Simulation summary

r²SCAN+rVV10 run on methylated amorphous SiO2 (a model of SiOCH), with 2.8 Si-CH3 and 1.4 OH per nm², reaction O-H* + MoO2Cl2 → O-MoO2Cl* + HCl at a full inhibitor layer of trimethoxy(propyl)silane (bound by Si(nPr)(OMe)3 + H* → SiC5H13O2* + CH4O; 0.7 per nm²), 1.45 nm² cell (remark: one patch of a glass that a learned potential made; the slab may have a lower form) finished: q_Bader of the reacting O atom at the transition state = -1.43 e, q_Bader of the reacting H atom at the transition state = 0.50 e, q_Bader of the reacting Mo atom at the transition state = 2.55 e, q_Bader of the reacting Cl atom at the transition state = -0.52 e